formula & symmetry & system & functional & remark & result \\
\hline
Li3ZnNCl2 & R3m & - & r2SCAN+D4 & - & net magnetic moment μ 0.0 μB/atom \\
CsAlSe2 & C2/c & - & HSE06 hybrid DFT & - & calculated direct band gap 3.92 eV \\
Hg$_6$(PF$_6$)Te$_4$F$_3$ & R3 & gap: HSE06, wavelength: 589, thickness: 500 & r2SCAN with spin-orbit coupling, by independent particles and with the shift to HSE06's gap, where absorption reaches 1 per μm & - & absorption onset (α = 1 μm⁻¹) with SOC 3.68 eV \\
Cu2AlRhO4 & P2/m & - & DD-r2SCANH with spin-orbit coupling & - & DD-r2SCANH minimum direct gap minus fundamental gap 0.65 eV \\
K$_2$SnH$_2$S$_3$ & P1 & - & at 0 K, r2SCAN+rVV10 & - & largest component of the clamped Pockels tensor 12.97 pm/V; constant-strain EO figure of merit n³r in the most favorable direction 113.2 pm/V; highest ratio of constant-strain n³r to relative permittivity along the field 12.86 pm/V \\
YAgS$_2$ & Fd-3m & - & r2SCAN meta-GGA & without LO-TO splitting & highest Γ-point phonon frequency 286 1/cm \\
CaPtP$_2$ & Cmcm & - & r2SCAN+rVV10 & - & formation energy per atom -1.0 eV per atom \\
Ca$_2$MgPt$_3$ & R-3m & - & r2SCAN meta-GGA & - & mass per unit volume 9.99 g/cm³; decomposition energy (negative if stable) -8 meV per atom; cohesive energy 4.79 eV per atom; D(E$_F$) 0.36 per eV per atom \\
Mn$_3$As$_2$ & P-3m1 & - & r2SCAN meta-GGA & - & atomic volume 19 Å³ per atom \\
inverse perovskite LiSrH$_3$ & - & - & HSE06 hybrid DFT & - & calculated bandgap 2.8 eV \\
Cs$_2$NaRhCl$_6$ & Fm-3m & - & HSE06 hybrid DFT & - & calculated bandgap 3.0 eV \\
rock-salt SnP & - & - & linear response in r2SCAN & - & electron-phonon coupling constant λ (r2SCAN) 0.56 \\
Na$_2$BaUOS$_4$ & P4/mmm & - & HSE06 hybrid DFT & - & calculated direct band gap 1.14 eV \\
TlUVO$_6$ & P2$_1$/c & - & r2SCAN meta-GGA & - & atomic volume 17 Å³ per atom \\
SrC4O4 & I4/mcm & - & DD-r2SCANH with spin-orbit coupling & - & DD-r2SCANH minimum direct gap minus fundamental gap 0.32 eV \\
BaHgO$_2$ & R-3m & - & r2SCAN+rVV10 & - & mass per unit volume 6.57 g/cm³; decomposition energy (negative if stable) -83 meV per atom; cohesive energy 3.96 eV per atom \\